Calculated properties

We ran LDA on ZnGaInO4 (space group R3m, no. 160) (-4.5% axial strain along [0001] at fixed cross-section) (remark: doubtful) and found that its strain energy per atom is 21.52 meV atom⁻¹.